{"formula": "rhombohedral Zn5HgS4Te2", "sg": "R3", "case": "applied [11-20]–[0001] shear of +3%", "xc": "r²SCAN", "lowest optical phonon at the zone centre (negative if imaginary) [cm⁻¹]": 40.14}
{"formula": "rhombohedral SnAu3Sr2", "sg": "R-3m", "xc": "PBEsol", "lowest optical phonon at the zone centre (negative if imaginary) [cm⁻¹]": 42.79, "resistivity from phonons at 300 K (in the basal plane) [μΩ cm]": 23.06, "resistivity from phonons at 300 K (along c) [μΩ cm]": 14.57, "electron-phonon coupling constant λ": 0.437, "electrons' mean free path at 300 K [nm]": 7.864}
{"formula": "tetragonal ZrGeO4", "sg": "I4_1/a", "case": "ε_biax = +1.5% in the (001) plane", "xc": "PET-MAD-S 1.6 (machine-learned potential)", "lowest optical phonon at the zone centre (negative if imaginary) [cm⁻¹]": 165.6}
{"formula": "rhombohedral Zn2KBO3Cl2", "sg": "R32", "case": "ε_biax = -0.75% in the (0001) plane", "xc": "r²SCAN", "lowest optical phonon at the zone centre (negative if imaginary) [cm⁻¹]": 41.04}
{"formula": "trigonal Cr2HfSiC4", "sg": "P3m1", "xc": "r²SCAN", "lowest optical phonon at the zone centre (negative if imaginary) [cm⁻¹]": 85.34}
{"formula": "Hg2Te2Se3S", "sg": "Cm", "case": "+1.5% biaxial strain in the (001) plane, other dimensions held", "xc": "HSE06+D3(BJ)", "lowest optical phonon at the zone centre (negative if imaginary) [cm⁻¹]": -78.73}
{"formula": "TiPd2Sn", "sg": "I4/mmm", "xc": "PBEsol", "lowest optical phonon at the zone centre (negative if imaginary) [cm⁻¹]": 110.1}
{"formula": "orthorhombic W4VTa3", "sg": "Cmmm", "xc": "PET-MAD-S 1.6 (machine-learned potential)", "lowest optical phonon at the zone centre (negative if imaginary) [cm⁻¹]": 112.0}